Ba4Ir2O9 [P-3m1, No. 164]; r²SCAN; linear strain along a (%) per 1% increase in volume: 0.18; relative change in cell parameter c (%) for a relative volume change of 1%: 0.64
CaZn2As2 [P-3m1]; r²SCAN; linear strain along a (%) per 1% increase in volume: 0.30; relative change in cell parameter c (%) for a relative volume change of 1%: 0.39
LaY3O6 [C2, No. 5]; r²SCAN; linear strain along a (%) per 1% increase in volume: 0.34; percent change in lattice parameter b per 1% change in volume: 0.32; relative change in cell parameter c (%) for a relative volume change of 1%: 0.35
Ca4SnS5 [I4/mmm, No. 139]; r²SCAN; linear strain along a (%) per 1% increase in volume: 0.33; relative change in cell parameter c (%) for a relative volume change of 1%: 0.34
TiRuSi [Pnma, No. 62]; r²SCAN; linear strain along a (%) per 1% increase in volume: 0.50; percent change in lattice parameter b per 1% change in volume: 0.40; relative change in cell parameter c (%) for a relative volume change of 1%: 0.10
TiAl2 [Cmmm]; r²SCAN; linear strain along a (%) per 1% increase in volume: 0.33; percent change in lattice parameter b per 1% change in volume: 0.32; relative change in cell parameter c (%) for a relative volume change of 1%: 0.35
alpha-Zn2V2O7; r²SCAN; linear strain along a (%) per 1% increase in volume: 0.78; percent change in lattice parameter b per 1% change in volume: 0.07; relative change in cell parameter c (%) for a relative volume change of 1%: 0.14
Al(OH)2Br·2H2O [C2/c, No. 15]; r²SCAN+rVV10; linear strain along a (%) per 1% increase in volume: 0.17; percent change in lattice parameter b per 1% change in volume: 1.05; relative change in cell parameter c (%) for a relative volume change of 1%: 0.15